DFT results

AlAs (F-43m) at a substitutional Si doping level of 6.8×10²⁰ cm⁻³ (As-site dopant fraction x = 3.12%) (regularly spaced neutral dopants, constrained to the pristine r2SCAN cell, no SO coupling) was studied in LAK on r²SCAN geometries (remark: the same calculation in HSE06 missed its lab check), where its plasma effective mass of holes (undoped host, rigid bands, same carrier density) equals 0.568 m_e and its unscreened intraband plasma energy ħω_p of the dopant-free host with the Fermi level rigidly shifted to the same hole density equals 1.29 eV.